Calculated properties

Ag2CaGa(100) [Pnma, No. 62], 11.6 Å film by MACE-MPA-0 (machine-learned potential) => specific surface energy 0.75 J/m²
Ca2AuCu4As3 [P-4m2] by DFT (PBEsol) => average DOS within approximately ±0.4 eV of the Fermi level 0.305 states/eV per atom
MoSeTe [Pnnm, No. 58], freestanding sheet, 3 layers by DFT-LDA => IP 5.19 eV
Cl5Cs2MoO(100) [I4mm, No. 107], 3.6 Å film by HSE06 hybrid DFT => electron affinity (EA) 3.70 eV
Ni3Sn4 [R-3m, No. 166], point defect Ni_{Sn} (q = 0) (6-fold site), 28-atom cell, Sn-rich by DFT (PBEsol) => defect formation energy 2.91 eV
AgGaTe2 [I-42d], Li substituting for Ga, 1 in 8 by SevenNet-l3i5+D3(BJ) (machine-learned potential) => substitution energy E_sub -0.27 eV
As3CuSn2 [Cc, No. 9], point defect S_{As} (site 2 of 3), 1 in 18 by DFT (PBEsol) => substitution energy E_sub 0.02 eV
Ir3Zn2 [R-3m, No. 166] by PET-OMAD-S (machine-learned potential) => lowest q = 0 optical phonon frequency ν_opt (minus sign if imaginary) 48.27 1/cm